CsMn3Te4 (P2) was studied in GGA-PBE, where its maximum local moment m_max equals 3.69 μB, its saturation magnetisation μ_0M_s equals 0.15 T, its magnitude of the spin polarisation P at the Fermi energy equals 100 % and its min(E_non-FM) − EFM equals -292 meV per magnetic atom.

CrTaV2O6 (R3) was studied in r2SCAN+U, where its maximum local moment m_max equals 2.44 μB, its saturation magnetisation μ_0M_s equals 0.00 T and its min(E_non-FM) − EFM equals -98 meV per magnetic atom.